Calculated properties

dizirconium carbide (Zr2C) (P-3m1) was studied in DFT-PBEsol, where its compression modulus equals 120 GPa.
calcium dihydride (CaH2) (Fm-3m) was studied in DFT-HSE06, where its energy at which optical absorption first reaches 10 per micrometre equals 4.498 eV, its power reflection coefficient at 589 nm equals 9.461 %, its index of refraction n for 589 nm light equals 1.888, its extinction coefficient k at 589 nm equals 0.000, its index of refraction n for 193 nm light equals 1.454 and its extinction coefficient k at 193 nm equals 1.056.
Within LDA (VWN), Zr4NbN5 (R-3m) is found to have an electronic density of states near the Fermi level (within about 0.2 eV) of 0.336 states/eV per atom.
Within MS0, Zr2I4BrCl (Pm) (6 GPa) is found to have an electronic density of states near the Fermi level (within about 0.2 eV) of 0.349 states/eV per atom.
Within DFT-r2SCAN, Co5Ga6 (Immm) (uniaxially strained by -1% along [100]) is found to have a volume of 12 Å³/atom.
Within PET-OMat-S (machine-learned potential), MoAl2SbO8 (Cmmm) (remark: not the ground state) is found to have a compression modulus of 203 GPa.
W2Nb3Ni (Pmmm) (at the lattice parameters of W2Mo3Ni) was studied in r²SCAN+rVV10, where its electronic density of states near the Fermi level (within about 0.2 eV) equals 0.821 states/eV per atom.
ZrTiSnS6 (R3) (under biaxial strain of +2% in the (0001) plane) was studied in DFT (LDA), where its volume equals 21 Å³/atom.